First-principles data

At the rev-vdW-DF2 level, CH2OH adsorbed on Mo(110) precovered with 1.1 PhMe per nm² (surface cell area 1.75 nm²) shows a minimum adsorbate–surface C–Mo distance of 2.33 Å, a minimum adsorbate–surface O–Mo distance of 2.33 Å, a maximum C-H bond length within the adsorbate of 1.13 Å, an adsorbate C–O bond length of 1.48 Å and an adsorbate O–H bond length of 0.99 Å.